Computed values

| Compound | Case | Method | Remark | Result |
|---|---|---|---|---|
| alpha-cristobalite SiO2 (101) surface carrying 4.9 × 10¹⁴ single silanols/cm² | band of the O-H stretch of OH bonded to Si (one mode per cell) at the reacting site after the step Ge-O-H* + HfCl4 → Ge-O-HfCl3* + HCl (earlier: GeCl4 binds at O-H and loses Cl as HCl, then H2O replaces the grafted group's Cl with OH, releasing HCl (three times)), slab model with a cell area of 1.6 nm² | PBEsol | the product may have lower forms | bond length averaged over the stretching bonds 0.976 Å |
| amorphous InGaZnO4 with 6.9 OH/nm² | band of the Ga-O stretch of OH bonded to Ga (the higher in wavenumber of 2 such; one mode per cell) at the reacting site before the step O-H* + SiMe3(NMe2) → O-SiMe3* + HNMe2, slab model with a cell area of 1.2 nm² | PBEsol | one small patch, and a learned potential made the glass | bond length averaged over the stretching bonds 1.786 Å |
| α-Al2O3(0001) (hydroxylated, bridging OH: 15.3 nm⁻²) | band of the Si-O stretch of O bonded to two Al and Si (mixed with the bend of OH bonded to two Al; skeletal bend at Si bonded to three C and O; one mode per cell) at the reacting site before the step O-SiMe3* + TiCl4 → O-TiCl3* + SiMe3Cl (earlier: SiMe3(NMe2) binds at O-H and loses NMe2 as HNMe2), slab model with a cell area of 1.4 nm² | PBEsol | - | bond length averaged over the stretching bonds 1.662 Å |
| (111) surface of TiN with every site of the next N layer taken by NH | band of the Mo-N stretch of N bonded to Mo and three Ti (mixed with the symmetric Ti-N stretch of N bonded to Mo and three Ti; one mode per cell) at the reacting site after the step N-H* + MoO2Cl2 → N-MoO2Cl* + HCl, slab model with a cell area of 0.9 nm² | r2SCAN+rVV10 | an idealized termination; the product may have lower forms | bond length averaged over the stretching bonds 1.864 Å; longitudinal interatomic force constant (Cartesian IFC) of the bond 20.6 eV/Å²; assigned motion's contribution to the vibrational band 61 % |
| bare p(2x2) Si(100) slab with buckled Si–Si dimers | band of the Mo-O stretch of O bonded to Mo and Si (one mode per cell) at the reacting site after the step MoO2Cl2 → MoO2Cl* + Cl*, slab model with a cell area of 1.2 nm² | rev-vdW-DF2 | the product may have lower forms | bond length averaged over the stretching bonds 1.914 Å |
| hydroxyl-terminated monoclinic HfO2(-111) with 2.3 terminal and 2.3 bridged OH per nm² | band of the antisymmetric Hf-O stretch of O bonded to three Hf (mixed with the skeletal bend at Hf bonded to seven O; antisymmetric Hf-O stretch of O bonded to two Hf; one mode per cell) at the reacting site before the step (O)2HfCl2* + H2O → (O)2HfCl(OH)* + HCl (earlier: HfCl4 binds at O-H and loses Cl as HCl, then the grafted group loses Cl as HCl to another O-H), slab model with a cell area of 1.3 nm² | rev-vdW-DF2 | - | bond length averaged over the stretching bonds 2.054 Å |
| β-Si3N4(0001) with 6.0 NH2 and 6.0 NH per nm² | band of the Si-N stretch of NH2 bonded to Si (mixed with the motion of the slab's own bonds; one mode per cell) at the reacting site before the step N-H* + SiCl4 → N-SiCl3* + HCl, 1.5 nm² cell | PBEsol | - | bond length averaged over the stretching bonds 1.732 Å |
| uncovered (110) face of molybdenum | band of the C-O stretch of O bonded to C and two Mo (the 2nd highest in wavenumber of 3 such; one mode per cell) at the reacting site after the step Ru(dmbd)(CO)3 → Ru(dmbd)(CO)2* + CO* (dmbd = 2,3-dimethylbutadiene), slab model with a cell area of 1.1 nm² | rev-vdW-DF2 | the product may have lower forms | bond length averaged over the stretching bonds 1.339 Å |